DFT results

r²SCAN+rVV10 run on C6H8Li2O4 (space group P-1) finished: effective hole mass 20° away from the [1−1−1] direction = 11 m0, mh* (14° from b) = 36 m0